r2SCAN+rVV10 run on clean Cu(111), (1-ethyl-1,4-cyclohexadiene)(ethylbenzene)ruthenium adsorbed on a full inhibitor layer of 3-hexyne (bound by hexyne → C6H9* + ½ H2; 2.7 per nm²), 1.48 nm² periodic slab model finished: nearest-neighbour distance from the molecule's Ru to inhibitor H = 2.92 Å, h(Ru) of the precursor above the uppermost heavy atom of the unperturbed layer = 2.5 Å, net molecular charge in the adsorbed state (Bader partitioning) = 0.02 e